Simulation summary

DFT (r2SCAN) predicts that the (100) surface of ordered Ga₀.₄Al₀.₆As₀.₆Sb₀.₄ (Imm2, orthorhombic) (4.1 Å thin film) has a surface energy per unit area of 0.57 J/m2. DFT (PBEsol) predicts that the (100) surface of Pd₄Au₃Al (I4/mmm, tetragonal) (10.2 Å thin film) has a surface energy per unit area of 1.57 J/m2. DFT (PBEsol) predicts that the (010) surface of CdSbO2Cl (P21/m) (6.0 Å film) has a surface energy per unit area of 0.52 J/m2. OFR2 gives the (0001) surface of Ir₂Pt (P3̄m1, trigonal) (13.4 Å thin film) a surface energy per unit area of 2.81 J/m2. HSE12 gives the (001) surface of LuSn2 (Cmcm) (4.3 Å film) (remark: doubtful: it includes the strain energy of another functional's geometry) a surface energy per unit area of 0.80 J/m2. PET-OMat-S (machine-learned potential) gives the (110) surface of Ti₂Nb₂CN₃ (P4mm, tetragonal) (6.5 Å thin film) a surface energy per unit area of 0.97 J/m2. DFT (PBEsol) predicts that the (110) surface of Au3Ag2 (I4/mmm) (4.0 Å film) has a surface energy per unit area of 1.20 J/m2. DFT (PBEsol) gives the (010) surface of PtSeTe (P2₁/m, monoclinic) (9.8 Å thin film) a surface energy per unit area of 0.96 J/m2. MACE-MPA-0 (machine-learned potential) predicts that the (112̄0) surface of TiTa₆Nb₂ (P3̄m1, trigonal) (9.2 Å thin film) has a surface energy per unit area of 2.07 J/m2. SevenNet-l3i5 (machine-learned potential) predicts that the (100) surface of stannite-type Cu₂HgGeTe₄ (15.3 Å thin film) has a surface energy per unit area of 0.34 J/m2. hybrid DFT (HSE06) gives the (112̄0) surface of ordered Mg₀.₄Hg₀.₂Zn₀.₄Se (R3m, rhombohedral) (6.2 Å thin film) a surface energy per unit area of 0.37 J/m2. DFT (PBEsol) gives the (112̄0) surface of AgCuZn₂ (R3̄m, rhombohedral) (5.5 Å thin film) a surface energy per unit area of 1.19 J/m2. PET-OMat-S (machine-learned potential) gives the (112̄0) surface of FeCo₇ (P6̄m2, hexagonal) (6.1 Å thin film) a surface energy per unit area of 2.55 J/m2. hybrid DFT (HSE06) predicts that the (112̄0) surface of Mo₂CrRuN₄ (P3m1, trigonal) (5.6 Å thin film) (remark: doubtful: it includes the strain energy of another functional's geometry) has a surface energy per unit area of 2.10 J/m2. PET-OMat-S (machine-learned potential) gives the (001) surface of CoPt (P4/nmm, tetragonal) (14.4 Å thin film) a surface energy per unit area of 1.85 J/m2. DFT-LDA predicts that the (101̄0) surface of Sn₃BiTe₄ (R3̄m, rhombohedral) (4.0 Å thin film) (remark: doubtful: it includes the strain energy of another functional's geometry) has a surface energy per unit area of 0.42 J/m2.